First-principles data

Q: What does DFT-r2SCAN give for Mn on Si's site in HfSiO4 (space group I41/amd)?
A: The distance from the Mn atom to its nearest neighbour, O (charge 0) is 1.75 Å, the displacement of the Mn atom from the lattice site (charge 0) is 0.00 Å, the distance from the Mn atom to its nearest neighbour, O (charge -1) is 1.82 Å, the displacement of the Mn atom from the lattice site (charge -1) is 0.00 Å, the distance from the Mn atom to its nearest neighbour, O (charge -2) is 1.90 Å and the displacement of the Mn atom from the lattice site (charge -2) is 0.00 Å.